Calculated properties

formula & space group & case & functional & remark & result \\
\hline
wurtzite ZnO & P6$_3$mc & Ce dopant on a Zn site (Ce$_\text{Zn}$), charge +2, no free-carrier scattering, 1e20 defects/cm³ & r²SCAN + T-matrix and Boltzmann transport & this method missed its lab check on dopants that give free carriers; the defect's scattering is probably a little low; the longest shear waves are probably too slow & mean phonon-defect scattering rate (0.5 THz) 0.65 ns⁻¹; mean phonon-defect scattering rate (1 THz) 12 ns⁻¹ \\
bixbyite In$_2$O$_3$ & - & Sc dopant on an In site (Sc$_\text{In}$), C2-symmetric In site, charge +2, no free-carrier scattering, 1e20 defects/cm³ & PBEsol (partly with r²SCAN force constants) + T-matrix and Boltzmann transport & the same calculation in r2SCAN missed its lab check on dopants that give free carriers; the defect's scattering is probably a little low & mean phonon-defect scattering rate (0.5 THz) 0.054 ns⁻¹; mean phonon-defect scattering rate (1 THz) 0.79 ns⁻¹; mean phonon-defect scattering rate (1.5 THz) 3.7 ns⁻¹; mean phonon-defect scattering rate (2 THz) 13 ns⁻¹; mean phonon-defect scattering rate (3 THz) 72 ns⁻¹; mean phonon-defect scattering rate (4 THz) 78 ns⁻¹ \\
wurtzite GaN & P63mc & Ce on Ga's site, charge +1, no free-carrier scattering, 1e20 defects/cm³ & HSE06 (partly with r²SCAN force constants) + T-matrix and Boltzmann transport & the same calculation in r2SCAN missed its lab check on dopants that give free carriers; the defect's scattering is probably a little low & mean phonon-defect scattering rate (1 THz) 0.44 ns⁻¹; mean phonon-defect scattering rate (1.5 THz) 3.5 ns⁻¹; mean phonon-defect scattering rate (2 THz) 33 ns⁻¹; mean phonon-defect scattering rate (3 THz) 170 ns⁻¹; mean phonon-defect scattering rate (4 THz) 57 ns⁻¹; mean phonon-defect scattering rate (6 THz) 48 ns⁻¹ \\
zincblende BAs & - & Na dopant on a B site (Na$_\text{B}$), charge -2, Na relaxed off the site, like an interstitial beside a vacancy, no free-carrier scattering, 1e20 defects/cm³ & HSE06 (partly with r²SCAN force constants) + T-matrix and Boltzmann transport & the same calculation in r2SCAN missed its lab check on dopants that give free carriers; from a small supercell, whose images affect the defect strongly; rough, as a distortion around the defect is nearly unstable & mean phonon-defect scattering rate (1.5 THz) 2.6 ns⁻¹; mean phonon-defect scattering rate (2 THz) 62 ns⁻¹; mean phonon-defect scattering rate (3 THz) 87 ns⁻¹; mean phonon-defect scattering rate (4 THz) 140 ns⁻¹; mean phonon-defect scattering rate (6 THz) 100 ns⁻¹; mean phonon-defect scattering rate (8 THz) 99 ns⁻¹ \\
beta-SiC & - & Ga dopant on a C site (Ga$_\text{C}$), charge +1, 2 unpaired electrons, no free-carrier scattering, 1e20 defects/cm³ & HSE06 (partly with r²SCAN force constants) + T-matrix and Boltzmann transport & the same calculation in r2SCAN missed its lab check on dopants that give free carriers; the defect's scattering is probably a little low; leaves out scattering by the defect's spin or reorientation; rough, as its electronic state depends on the k-points & mean phonon-defect scattering rate (2 THz) 1.5 ns⁻¹; mean phonon-defect scattering rate (3 THz) 18 ns⁻¹; mean phonon-defect scattering rate (4 THz) 500 ns⁻¹; mean phonon-defect scattering rate (6 THz) 280 ns⁻¹; mean phonon-defect scattering rate (8 THz) 190 ns⁻¹; mean phonon-defect scattering rate (12 THz) 150 ns⁻¹ \\
α-Al$_2$O$_3$ & - & Sc dopant on an Al site (Sc$_\text{Al}$), charge -1, 1 unpaired electron, no free-carrier scattering, 1e20 defects/cm³ & PBEsol (partly with r²SCAN force constants) + T-matrix and Boltzmann transport & the same calculation in r2SCAN missed its lab check on dopants that give free carriers; the defect's scattering is probably a little low; leaves out scattering by the defect's spin or reorientation; sensitive to a small gap between the defect's levels & mean phonon-defect scattering rate (2 THz) 0.39 ns⁻¹; mean phonon-defect scattering rate (3 THz) 2.2 ns⁻¹; mean phonon-defect scattering rate (4 THz) 9.5 ns⁻¹; mean phonon-defect scattering rate (6 THz) 140 ns⁻¹; mean phonon-defect scattering rate (8 THz) 100 ns⁻¹; mean phonon-defect scattering rate (12 THz) 130 ns⁻¹ \\
zincblende GeSi & - & S dopant on a Ge site (S$_\text{Ge}$), ordered model, neutral, 1e20 defects/cm³ & PBEsol (partly with r²SCAN force constants) + T-matrix and Boltzmann transport & the same calculation in r2SCAN missed its lab check; rough, as its electronic state depends on the k-points; the real, disordered material conducts heat much less well; the force constants are rough & mean phonon-defect scattering rate (0.5 THz) 0.42 ns⁻¹; mean phonon-defect scattering rate (1 THz) 10 ns⁻¹; mean phonon-defect scattering rate (1.5 THz) 140 ns⁻¹; mean phonon-defect scattering rate (2 THz) 200 ns⁻¹; mean phonon-defect scattering rate (3 THz) 74 ns⁻¹; mean phonon-defect scattering rate (4 THz) 60 ns⁻¹ \\
monoclinic Ga$_2$O$_3$ & - & N interstitial (N$_\text{i}$), neutral, 1 unpaired electron, 1e20 defects/cm³ & PBEsol (partly with r²SCAN force constants) + T-matrix and Boltzmann transport & the same calculation in r2SCAN missed its lab check; leaves out scattering by the defect's spin or reorientation & mean phonon-defect scattering rate (1.5 THz) 1.6 ns⁻¹; mean phonon-defect scattering rate (2 THz) 6.1 ns⁻¹; mean phonon-defect scattering rate (3 THz) 45 ns⁻¹; mean phonon-defect scattering rate (4 THz) 61 ns⁻¹; mean phonon-defect scattering rate (6 THz) 70 ns⁻¹ \\
diamond-cubic Ge & - & Pt interstitial (Pt$_\text{i}$), neutral, 1e20 defects/cm³ & HSE06 (partly with r²SCAN force constants) + T-matrix and Boltzmann transport & the same calculation in r2SCAN missed its lab check; from a small supercell, whose images affect the defect strongly; rough, as an atom is too loosely held to be harmonic & mean phonon-defect scattering rate (0.5 THz) 0.13 ns⁻¹; mean phonon-defect scattering rate (1 THz) 43 ns⁻¹; mean phonon-defect scattering rate (1.5 THz) 88 ns⁻¹; mean phonon-defect scattering rate (2 THz) 48 ns⁻¹; mean phonon-defect scattering rate (3 THz) 88 ns⁻¹; mean phonon-defect scattering rate (4 THz) 46 ns⁻¹ \\
zinc-blende ZnTe & - & B atom occupying a Zn lattice site, charge state +1, free-carrier scattering neglected, defect concentration 1 × 10²⁰ cm⁻³ & r²SCAN + T-matrix and Boltzmann transport & this method missed its lab check on dopants that give free carriers; the defect's scattering is probably a little low & mean phonon-defect scattering rate (0.5 THz) 0.057 ns⁻¹; mean phonon-defect scattering rate (1 THz) 1.9 ns⁻¹; mean phonon-defect scattering rate (1.5 THz) 22 ns⁻¹; mean phonon-defect scattering rate (2 THz) 58 ns⁻¹ \\